First-principles data

r2SCAN+rVV10 predicts that a neutral Mn vacancy defect in Rb2MnF5 (space group P4/mmm) (32-atom cell) has a total magnetization of the cell of 1.051 μ_B and a maximum local spin moment of 3.346 μ_B.
PBEsol predicts that a K substitutional on La (6-fold site) in La4Ti3O12 (space group R-3) (1 in 8) has a total magnetization of the cell of 1.998 μ_B and a maximum local spin moment of 0.160 μ_B.
GAM gives Sb substituting for Te (next to 4 Cd) in MgCd5S4Te2 (space group P3m1) (1 in 8) (remark: doubtful: the moment doesn't fit the electron count, so bands are partly filled on this k-mesh) a total magnetization of the cell of 0.575 μ_B and a maximum local spin moment of 0.122 μ_B.
LDA gives a Ta substitutional on Sc in monoclinic wolframite scandium niobate (1 in 4) a total magnetization of the cell of 1.93 μ_B and a maximum local spin moment of 0.517 μ_B.
PBEsol gives a Ca substitutional on Rb in CsRbOsO4 (space group I-4) (1 in 4) a total magnetization of the cell of 0.991 μ_B and a maximum local spin moment of 0.100 μ_B.
LDA predicts that a Se substitutional on Cl in CsICl6 (space group R-3m) (1 in 24) (remark: doubtful) has a total magnetization of the cell of 0.000 μ_B and a maximum local spin moment of 0.000 μ_B.
PBEsol+SOC predicts that Pt substituting for Be in BeTe (space group F-43m) (1 in 16) (remark: doubtful: the moment doesn't fit the electron count, so bands are partly filled on this k-mesh) has a total magnetization of the cell of 0.811 μ_B, a maximum local spin moment of 0.259 μ_B and a maximum absolute local orbital moment of 0.046 μ_B.
r2SCAN predicts that a Ni substitutional on Fe (site 1 of 2) in Rb4K2Fe2O5 (space group Cm) (1 in 4) has a total magnetization of the cell of 2 μ_B and a maximum local spin moment of 3.249 μ_B.
r2SCAN+rVV10 predicts that a Cr substitutional on vanadium in scheelite scandium vanadate (1 in 4) has a total magnetization of the cell of 1 μ_B and a maximum local spin moment of 0.838 μ_B.
PBEsol predicts that V substituting for Ti in a sheet of HfTiSSe3 (1 in 6) (remark: doubtful: the moment doesn't fit the electron count, so bands are partly filled on this k-mesh) has a total magnetization of the cell of 1.363 μ_B and a maximum local spin moment of 1.106 μ_B.
PBEsol+D3(BJ) predicts that a neutral Ba vacancy defect in NaBaBO3 (space group C2/m) (48-atom cell) has a total magnetization of the cell of 1.999 μ_B and a maximum local spin moment of 0.155 μ_B.
r2SCAN predicts that an Au substitutional on Mg (site 1 of 3) in Mg3ZnO4 (space group Cm) (1 in 12) has a total magnetization of the cell of 1 μ_B and a maximum local spin moment of 0.374 μ_B.
r2SCAN gives a Nb substitutional on Zr in magnesium hexafluorozirconate (space group Fm-3m) (1 in 4) a total magnetization of the cell of 1 μ_B.
r2SCAN+D4 gives neutral antisite Ga on the As sublattice in Ga4P2AsSb (space group Pm) (32-atom cell) (remark: doubtful) a total magnetization of the cell of 0.167 μ_B and a maximum local spin moment of 0.021 μ_B.
HSE06 predicts that a Cl substitutional on Se (site 2 of 9) in a sheet of HfSn4SSe9 (1 in 18) (remark: doubtful) has a total magnetization of the cell of 0.000 μ_B and a maximum local spin moment of 0.000 μ_B.
LDA predicts that a neutral Mn-on-Fe antisite (next to 2 Mn and 6 Si) in MnFeSi (space group P3m1) (36-atom cell) (remark: not the ground state; doubtful: the moment doesn't fit the electron count, so bands are partly filled on this k-mesh) has a total magnetization of the cell of 14.22 μ_B and a maximum local spin moment of 2.125 μ_B.